Calculated properties

crystal & symmetry & system & functional & remark & result \\
\hline
TiSe & P-6m2 & I substituting for Se, 1 in 18 & GFN1-xTB (tight binding) & - & DOS near E$_{F}$ (about ±0.4 eV) 3.308 states/eV per atom \\
BaSc4Al5 & P4/mmm & - & HSEsol & - & DOS near E$_{F}$ (about ±0.4 eV) 0.447 states/eV per atom \\
Ag$_{4}$Zn$_{3}$ & P6/mmm & point defect Au$_\text{Ag}$ (14-fold site), x_Au = 6.25% & HSE06 hybrid DFT & doubtful: the cells may differ in a second way, such as a distortion that only some of them made, so their differences needn't come from the stated change & DOS near E$_{F}$ (about ±0.4 eV) 0.281 states/eV per atom \\
Ti$_{2}$Pt$_{2}$Pd & P4/mbm & - & HSE06 hybrid DFT & - & DOS near E$_{F}$ (about ±0.4 eV) 0.348 states/eV per atom \\
Ti$_{4}$C$_{2}$PSe & P$\bar{6}$m2 & point defect V$_\text{C}$ (q = 0), 32-atom supercell & HSE12 & - & DOS near E$_{F}$ (about ±0.4 eV) 0.276 states/eV per atom \\
Hf$_{2}$NbSb & P4/mmm & point defect Zr$_\text{Nb}$, site fraction 1/8 & DFT (PBEsol) & - & DOS near E$_{F}$ (about ±0.4 eV) 0.704 states/eV per atom \\
Ba$_{2}$CuO$_{3}$ & Immm & - & vdW-DF3-opt1 & - & DOS near E$_{F}$ (about ±0.4 eV) 0.123 states/eV per atom \\
Y4Pd2Ag & R-3m & In substituting for Pd, 1 in 8 & HISS & - & DOS near E$_{F}$ (about ±0.4 eV) 0.564 states/eV per atom \\
TiCuAl$_{4}$ & I4/mmm & point defect Hf$_\text{Ti}$, site fraction 1/4 & HSE06 hybrid DFT & - & DOS near E$_{F}$ (about ±0.4 eV) 0.582 states/eV per atom \\
RuCoAl & F-43m & neutral Co vacancy, 24-atom cell & r²SCAN+rVV10 & - & DOS near E$_{F}$ (about ±0.4 eV) 0.650 states/eV per atom; spin polarisation of the electronic states near the Fermi level -38.91 %; net spin magnetization integrated over the cell 20.2 μ_B; largest local magnetic moment (spin contribution) 2.095 μ_B \\
Fe2Si & P-3m1 & Sb substituting for Si, 25% Sb & HISS & - & DOS near E$_{F}$ (about ±0.4 eV) 0.320 states/eV per atom; spin polarisation of the electronic states near the Fermi level -30.39 %; net spin magnetization integrated over the cell 19.9 μ_B; largest local magnetic moment (spin contribution) 3.166 μ_B \\
theta-TaN & P$\bar{6}$m2 & - & AM05 & - & DOS near E$_{F}$ (about ±0.4 eV) 0.063 states/eV per atom \\
ScHf$_{2}$Co$_{4}$Si$_{4}$ & C2/m & point defect Zr$_\text{Hf}$, site fraction 1/6 & EV93 & - & DOS near E$_{F}$ (about ±0.4 eV) 0.647 states/eV per atom \\
Pt$_{2}$NiCuAl$_{4}$ & P4mm & - & DFT (PBEsol) & - & DOS near E$_{F}$ (about ±0.4 eV) 0.325 states/eV per atom \\
Zr$_{2}$Co$_{3}$Si$_{5}$ & C2/c & point defect Al$_\text{Si}$ (site 1 of 3), site fraction 1/20 & r2SCAN meta-GGA & - & DOS near E$_{F}$ (about ±0.4 eV) 0.321 states/eV per atom; spin polarisation of the electronic states near the Fermi level 0.67 %; net spin magnetization integrated over the cell 1.273 μ_B; largest local magnetic moment (spin contribution) 0.483 μ_B \\
TiCu$_{2}$Ag$_{6}$ & Immm & - & DFT (PBEsol) & - & DOS near E$_{F}$ (about ±0.4 eV) 0.705 states/eV per atom; spin polarisation of the electronic states near the Fermi level 11.13 %; largest local magnetic moment (spin contribution) 0.502 μ_B; enthalpy of mixing ΔH$_{mix}$ from the I4/mmm end members TiCu$_{8}$ and TiAg$_{8}$ 63.45 meV/atom \\